First-principles data

Compound	Symmetry	System	Method	Remark	Result
Al2Mg9Sr	I41/amd, no. 141	(100) facet, top layer half a plane of SrMgAl, then 2 Mg	r²SCAN	-	outer atoms move out from slab middle (Sr) -0.28 Å; outer atoms move out from slab middle (Mg) -0.18 Å; outer atoms move out from slab middle (Al) -0.07 Å
PtZnSr3O6	R-3c, no. 167	Zn on the Sr site, in the growth regime where the defect forms most readily	r2SCAN with HSE06 band edges	further charges may be stable	formation energy with Fermi level at valence band top (charge +1) 1.05 eV; formation energy with Fermi level at valence band top (charge 0) 1.64 eV
RbNa2TmF6	R3	-	r²SCAN	-	nearest neighbours (Tm–F) 2.14 Å; nearest neighbours (Na–F) 2.21 Å; nearest neighbours (Rb–F) 2.69 Å
chalcopyrite copper indium sulfide	I-42d, no. 122	small electron polaron	r²SCAN	no self-trapped carrier was found	trapping energy 0.00 eV